monoclinic ZrO$_2$, Sc on the Zr site next to an interstitial H atom, charge -1, spin 1/2, about C1 symmetry, nucleus: H with 1 O at 0.98 Å and 1 Sc at 2.27 Å, part of the defect, 2.6 Å from the atom with the most spin by HSE06 (remark: this charge is never the stable one) => ¹H A-tensor principal component of least magnitude -0.55 MHz, intermediate-magnitude principal value of the ¹H hyperfine tensor 3.03 MHz, largest-magnitude principal value of the ¹H hyperfine tensor -9.42 MHz
anatase (TiO$_2$), Al on the Ti site next to an interstitial H atom, charge +1, spin 1/2, about Cs symmetry, nucleus: H with 1 O at 0.98 Å, part of the defect, 3.83 Å from the atom with the most spin by HSE06 (remark: a lower, rearranged state exists) => ¹H A-tensor principal component of least magnitude -1.41 MHz, intermediate-magnitude principal value of the ¹H hyperfine tensor -1.82 MHz, largest-magnitude principal value of the ¹H hyperfine tensor 2.00 MHz
theta-Al$_2$O$_3$, Si on the Al site next to an interstitial H atom, charge +1, spin 1/2, on the Al site with 4 O at a mean 1.77 Å, about C1 symmetry, nucleus: H with 1 O at 1.41 Å, part of the defect and with the most spin by HSE06 (remark: this charge is never the stable one) => ¹H A-tensor principal component of least magnitude 709 MHz, intermediate-magnitude principal value of the ¹H hyperfine tensor 723 MHz, largest-magnitude principal value of the ¹H hyperfine tensor 760 MHz